Simulation summary

| crystal | functional | remark | unrelaxed work of adhesion [J m⁻²] | interfacial separation d_int [Å] | contact work function [eV] | sheet-induced vacuum level shift [eV] |
|---|---|---|---|---|---|---|
| Tl(10-10)/single-layer WSSe (Se side down) contact | r²SCAN+rVV10 | - | 0.384 | 3.137 | 3.647 | 0.962 |
| CuZn(110)/single-layer SnS2 contact | r²SCAN+rVV10 | the sheet didn't stay whole | 4.685 | 1.732 | 4.861 | 1.044 |
| Ir(100)/single-layer HfS2 contact | r²SCAN+rVV10 | the sheet didn't stay whole | 2.160 | 2.145 | 5.749 | -0.634 |
| Cu(100)/single-layer MoSSe (Se side down) contact | r²SCAN+rVV10 | - | 0.967 | 2.417 | 4.671 | 0.469 |
| Co(0001)/single-layer ZrSe2 contact | r²SCAN+rVV10 | - | 1.255 | 2.243 | 5.043 | -0.034 |
| Ti(10-10)/single-layer Bi2Se3 contact | r²SCAN+rVV10 | the sheet didn't stay whole | 6.063 | 1.102 | 3.846 | 1.328 |
| Pd(100)/single-layer MoSe2 contact | r²SCAN+rVV10 | - | 1.408 | 2.309 | 5.169 | -0.404 |
| monolayer GaTe on Zn(0001) | r²SCAN+rVV10 | - | 0.332 | 3.441 | 4.398 | -0.203 |